PrSF in P4/nmm was studied in r²SCAN, where its distance between the nearest praseodymium and fluorine atoms equals 2.55 angstrom and its distance between the nearest praseodymium and sulfur atoms equals 2.93 angstrom.
Pr₂Ru₃Ge₅ in P4/mnc was studied in r²SCAN, where its distance between the nearest ruthenium and germanium atoms equals 2.50 angstrom and its distance between the nearest praseodymium and germanium atoms equals 2.91 angstrom.
Ag₂HgGeTe₂Se₂ in C2 was studied in r2SCAN+rVV10, where its distance between the nearest germanium and selenium atoms equals 2.38 angstrom, its distance between the nearest silver and selenium atoms equals 2.58 angstrom, its distance between the nearest germanium and tellurium atoms equals 2.62 angstrom and its distance between the nearest mercury and tellurium atoms equals 2.79 angstrom.
CoMn(PO4)2 in P21/m was studied in r2SCAN+U, where its distance between the nearest phosphorus and oxygen atoms equals 1.51 angstrom, its distance between the nearest manganese and oxygen atoms equals 1.86 angstrom and its distance between the nearest cobalt and oxygen atoms equals 1.95 angstrom.